DFT results

Task: estimate the r²SCAN result for Y2SnGe (space group C2/m) (2 + 2 superlattice).
Answer: mean separation ⟨d⟩ between germanium and its 9 closest neighbors 3.031 Å and mean separation ⟨d⟩ between tin and its 9 closest neighbors 3.117 Å